First-principles data

compound, space group, functional, remark, result
LiIn3Mn4Sn4, No. 107, HSE12s, -, mean atomic volume 23.6 Å^3/atom
TaNb3, No. 10, PBEsol, -, mean atomic volume 17.6 Å^3/atom
MgYIr2Ge2, No. 164, SevenNet-0 (machine-learned potential), -, mean atomic volume 17.7 Å^3/atom
GeC2N2S2, No. 2, r²SCAN+rVV10, doubtful: two programs disagree under rVV10, cell length a 4.602 Å